DFT results

Calculations on an H atom (neighbours Ga at 1.67 Å (which has 4 O), In at 2.34 Å (5 O); nearest O at 2.46 and 2.48 Å) at interstitial H (charge -1; as H on metal; nearest metals Ga at 1.7 Å, In at 2.3 Å, Ga at 2.5 Å, Ga at 2.6 Å and Zn at 3.1 Å) in amorphous InGaZnO4 (cooled at 270 K/ps) with r2SCAN (remark: such values missed their lab check, which had only other elements; a learned potential made the glass; usually not the lowest form at this charge) yield a ²H QCC (C_Q) of 0.059 MHz and a quadrupole asymmetry parameter η of 0.20.